Simulation summary

With N12, we obtain for intermetallic CaAg₃In (1 0 0) (space group I4mm, tetragonal) (10.3 Å film) (remark: doubtful: it includes the strain energy of another functional's geometry) a surface energy of 0.71 J/m2.

Calculations on MnPbZnMgO₆ (space group R3, rhombohedral) with DFT-PBEsol yield a magnetic moment of 0.30 μB/atom.

With r2SCAN+rVV10, we obtain for PtNiS4 (space group P-1) a volume of 17.2 Å³/atom.

Calculations on a neutral Ga vacancy (11-fold site) in BaNi4Ga6 (space group P-6m2) (33-atom cell, from the pure elements) with DFT-HSE06 (remark: doubtful: it includes the strain energy of another functional's geometry) yield a formation energy of 2.35 eV.

Calculations on intermetallic Be₁₂Au (space group I4/mmm, tetragonal) with DFT-r2SCAN yield a lattice constant a of 7.317 Å and a lattice constant c of 4.267 Å.

Calculations on a (1 1 0)-oriented surface of vanadium nickel germanide (VNiGe) (space group P2₁/m, monoclinic) (11.3 Å film) with r2SCAN+rVV10 yield a work function of 4.23 eV.

With DFT-r2SCAN, we obtain for a thin (112̄0)-oriented layer of intermetallic RhCo₃Pt (about 8 Å thick, with Ir for the outermost Rh) a work function of 4.78 eV.

Calculations on RbKTlFeO4 (space group I-4) with DFT-HSE06 (remark: not the ground state) yield a magnetic moment of 0.62 μB/atom.

Calculations on a (0001)-oriented surface of hafnium indium nitride (Hf₆In₂N) (space group P3̄m1, trigonal) (5.1 Å film) with DFT-r2SCAN yield a mean distance to the nearest neighbour of 2.397 Å, a distance between the film's outermost nuclei of 2.709 Å and a shortest distance between two atoms of 2.183 Å.

Calculations on AlAgSe₂O₈ (space group C2/m, monoclinic) with DFT-HSE06 yield a lattice constant a of 8.236 Å, a lattice constant b of 5.300 Å, a lattice constant c of 7.609 Å, a density of 4.210 g/cm³, a mean distance to the nearest neighbour of 1.709 Å and a β of the conventional cell of 88.28 °.

Calculations on Cr₃TiC₂N₂ (space group C2/m, monoclinic) with DFT-HSE06 yield a computed band gap of 0.00 eV.

Calculations on a copper-on-zinc substitution (CuZn) (9-fold site) in intermetallic Ca₃PtZn₃ (space group P1̄, triclinic) (1 in 12) with r2SCAN+SOC yield a density of states within about 0.4 eV of the Fermi level of 0.550 states/eV per atom.